r2SCAN gives monoclinic In4Mg [C2] an In 5s projected DOS at the Fermi level (states/eV per In atom) of 0.13 and an In 5p projected DOS at the Fermi level (states/eV per In atom) of 0.37. r2SCAN predicts that monoclinic Ga4Pd2Zr3 [C2/m] has a 4d orbital population per Zr atom (occupied states) of 3.0, an E_F-referenced center of mass of the occupied Zr 4d partial DOS of -2.20 eV, a 4d orbital population per Pd atom (occupied states) of 9.1, an E_F-referenced center of mass of the occupied Pd 4d partial DOS of -3.83 eV, a 4s orbital population per Ga atom (occupied states) of 1.1 and an E_F-referenced center of mass of the occupied Ga 4s partial DOS of -7.00 eV. r2SCAN gives monoclinic Bi2CuO12Se4 [P2_1/c] a distance to the convex hull of 0.0 meV/atom, an atomization energy per atom of 3.76 eV atom⁻¹, a mass per unit volume of 5.56 g/cc and a heat of formation with spin-orbit effects included of -0.927 eV atom⁻¹. r²SCAN+rVV10 gives Pb2CdCl6 [Pnnm] a volume per atom of 30.1 Å³ per atom. r2SCAN gives monoclinic AgInO7P2 [P2_1/c] an energy offset between the first and second valence bands of 0.00 eV. r2SCAN gives hexagonal CoPY [P6_3/mmc] an electric field gradient (EFG) V_zz at cobalt nuclei of 3.53 ×10²¹ V/m², an asymmetry parameter of the electric field gradient at Co of 0.00, a Co quadrupolar coupling magnitude of 35.9 MHz, a highest zero-field quadrupole resonance frequency of the Co nuclei of 7.69 MHz, an electric field gradient (EFG) V_zz at phosphorus nuclei of 1.95 ×10²¹ V/m² and an asymmetry parameter of the electric field gradient at P of 0.00. r2SCAN gives Hf5NiSn3 [P63/mcm] (remark: metallic, and in good metals electrons carry most of the heat) a Pugh's ductility index (B/G) of 1.94, a speed of longitudinal sound waves of 4.23 km/s, a sound velocity v_T (shear mode) of 2.34 km/s, an average sound velocity of 2.60 km/s, a Debye temp. of 284 K and a minimum lattice thermal conductivity κ_min of 0.67 W/(m K). r²SCAN+U gives Ca2MnO4 [I4/mmm] a largest sphere-integrated spin magnetic moment of 2.47 μB. Experimentally, it has an ordered moment of 2 μB (tetragonal, for Mn, 4.2 K). r2SCAN gives cubic SiU3 [Pm-3m] a U magnetic moment of 0.49 μB. r2SCAN gives tetragonal As2GaPd7Te2 [I4/mmm] a shortest Pd–As distance of 2.44 Å, a shortest Pd–Te distance of 2.70 Å, a shortest Pd–Ga distance of 2.77 Å and a distance between nearest palladium atoms of 2.77 Å. r²SCAN+rVV10 gives Ti3NbSe8 [R-3m] a reflectivity for light of wavelength 450 nm of 27 %, a reflectivity for light of wavelength 550 nm of 26 %, a reflectivity for light of wavelength 633 nm of 43 % and a reflectivity for light of wavelength 650 nm of 45 %. r2SCAN predicts that orthorhombic CuGaZn2 [Pmmn] has a volume per atom of 14.0 Å³ per atom. r2SCAN gives CaPtGe2 [Immm] a real part of the dielectric constant at a wavelength of 633 nm of 0.01 and a dielectric loss factor ε″ at 633 nm wavelength of 16. r²SCAN with spin–orbit coupling gives monoclinic ClLaMoO4 [C2/m] a valence-band spin splitting of 0.00 meV, a spin-splitting coefficient α_VB of 0.00 eV Å, an energy separation of the spin-split conduction bands of 0.00 meV and a conduction band spin splitting parameter α_c of 0.00 eV Å. r2SCAN gives orthorhombic CaO9UV2 [Pmn2_1] a mean net atomic charge of Ca from Bader analysis of 1.68 e, a mean net atomic charge of U from Bader analysis of 3.09 e, a mean net atomic charge of V from Bader analysis of 2.28 e and a mean net atomic charge of O from Bader analysis of -1.04 e. r²SCAN+rVV10 predicts that Ta3Se2 [Aem2] has an energy offset between the first and second valence bands of 0.01 eV. r2SCAN gives cubic AgCaGaSr [F-43m] a small-sphere absorption in water over the 400–700 nm range of 29 μm²/μm³ and a small-sphere absorption in water over the 700–1350 nm range of 11 μm²/μm³. r²SCAN+rVV10 predicts that monoclinic AuBr6Pu [C2/m] has a DOS effective mass m_d* of the conduction band of 8.5 m₀, a 300 K effective density of conduction-band states N_C of 6.2e+20 cm⁻³, an energy offset of the next same-spin conduction band of 0.00 eV, a hole effective mass of 1.5 m₀, a valence-band density-of-states effective mass of 3.4 m₀ and a VB effective density of states at room temperature of 1.6e+20 cm⁻³. r²SCAN+rVV10 gives orthorhombic Pb4S5Sr [Immm] a distance to the convex hull of 5 meV/atom, an atomization energy per atom of 4.01 eV atom⁻¹, a mass per unit volume of 6.76 g/cc and a heat of formation with spin-orbit effects included of -0.935 eV atom⁻¹. r²SCAN+rVV10 predicts that triclinic C28H30N4O4 [P-1] has a volume per atom of 8.8 Å³ per atom. r2SCAN predicts that orthorhombic AgAlBa2Zn2 [Ibam] has an electric field gradient (EFG) V_zz at zinc nuclei of 2.24 ×10²¹ V/m², an asymmetry parameter of the electric field gradient at Zn of 0.51, a Zn quadrupolar coupling magnitude of 6.60 MHz, a highest zero-field quadrupole resonance frequency of the Zn nuclei of 1.89 MHz, an electric field gradient (EFG) V_zz at aluminum nuclei of -2.36 ×10²¹ V/m² and an asymmetry parameter of the electric field gradient at Al of 0.38. r²SCAN+rVV10 gives monoclinic Po6Tl2U3 [C2/m] a net magnetization of 0.00 μ_B/atom. r²SCAN+rVV10 shifted to the HSE06 gap gives monoclinic BrH2O2Tm [P2_1/m] a refractive index at 589 nm nearly normal to the bc plane of 1.86, a RI at 589 nm (along b) of 1.93 and a refractive index at 589 nm at 6° to the c axis of 1.96. r2SCAN predicts that tetragonal InRu2Ta [P4/mmm] has a mean Bader atomic volume of ruthenium of 18.1 Å³, a mean Bader atomic volume of tantalum of 12.7 Å³ and a mean Bader atomic volume of indium of 15.5 Å³. r2SCAN predicts that monoclinic Al3Ca3Cu [C2/m] has a 3d orbital population per Cu atom (occupied states) of 9.8, an E_F-referenced center of mass of the occupied Cu 3d partial DOS of -3.35 eV, a 3p orbital population per Al atom (occupied states) of 2.9 and an E_F-referenced center of mass of the occupied Al 3p partial DOS of -1.86 eV. r2SCAN gives tetragonal CGe2Nb2Y2 [I4/mmm] a mean Bader atomic volume of yttrium of 17.0 Å³, a mean Bader atomic volume of niobium of 15.0 Å³, a mean Bader atomic volume of germanium of 30.1 Å³ and a mean Bader atomic volume of carbon of 12.1 Å³. r2SCAN gives orthorhombic Al4LaPd2 [Pnma] a 3p orbital population per Al atom (occupied states) of 2.1 and an E_F-referenced center of mass of the occupied Al 3p partial DOS of -3.25 eV. r²SCAN+rVV10 predicts that half-Heusler BiGdPt has an E_form of -1.11 eV atom⁻¹. HSE06 predicts that CsCeSiS4 [Pnma] has a calculated E_g^dir of 3.44 eV. r²SCAN+rVV10 predicts that triclinic C5H7N5O6 [P-1] has a 2p orbital population per N atom (occupied states) of 3.3 and an occupied N 2p band center relative to the valence band maximum of -6.50 eV. r2SCAN gives monoclinic Cr2FeS3Se [Cm] a volume per atom of 17.6 Å³ per atom. r²SCAN+rVV10 gives orthorhombic La2LiRbS4 [Cmcm] a DOS effective mass m_d* of the conduction band of 0.91 m₀, a 300 K effective density of conduction-band states N_C of 2.2e+19 cm⁻³, an energy difference between the first and second conduction bands of 0.00 eV, a hole effective mass of 1.8 m₀, a valence-band density-of-states effective mass of 3.5 m₀ and a VB effective density of states at room temperature of 1.6e+20 cm⁻³.